Sr3Pd2 (R-3) by r2SCAN+rVV10 -> atomic volume 30.4 Å3/atom
ThOTe (P4/nmm) by perturbation theory (r2SCAN) -> high-frequency dielectric constant used as input to AMSET 9.8
HgCd4Te5 (I-4) by r2SCAN meta-GGA -> high-frequency dielectric constant 8.48, frequency of the lowest Γ-point optical mode 31 cm⁻¹, highest phonon frequency 159 cm⁻¹
MgGa2SnN4 (Pmn2_1) by r2SCAN meta-GGA -> atomic volume 12.6 Å3/atom
Mg4ZnSe5 (R3m) by r2SCAN+rVV10 -> shear modulus of elasticity 19 GPa, Young's modulus of elasticity 50 GPa
Li2CdO2 (P-3m1), (10-11) face by r2SCAN meta-GGA -> surface energy per unit area 0.69 J/m²
Zr3In2N (P4_132) by r2SCAN meta-GGA -> D_calc 7.84 g/cm3, formation energy with respect to competing phases 102 meV/atom, cohesive energy per atom 5.30 eV per atom, D(EF) 0.59 per eV per atom
CaSi2O5 (Pbam) by HSE06 hybrid DFT -> theoretical band gap 7.30 eV
3R-cuprous chromite by r2SCAN+U with the gap of HSE06, with independent particles -> k_film(193 nm) 1.35, refractive index n of the film at 193 nm 2.02
Y3Cu2Ga9 (Immm) by r2SCAN, from the optical spectrum -> ωp,intra 4.26 eV
AgCuHgSnS4 (I-4) by r2SCAN meta-GGA -> D_calc 5.61 g/cm3, formation energy with respect to competing phases 2 meV/atom, cohesive energy per atom 3.14 eV per atom
β-tantalum oxynitride (P2_1/c) by HSE06, of the electrons alone, at long wavelengths -> birefringence Δn 0.245, index of refraction (n) 2.672
Cu2(PO4)F (C2/c) by r2SCAN meta-GGA -> energy separation from the first inflection point to the first maximum 0.4 eV
CdBeTe2 (Pna2_1) by HSE06 hybrid DFT -> theoretical band gap 2.73 eV
Mg2Ga2S5 (P-3m1) by HSE06 hybrid DFT -> theoretical direct band gap 2.29 eV
Y4Te7 (P-42m) by r2SCAN+rVV10 -> bulk modulus K 61 GPa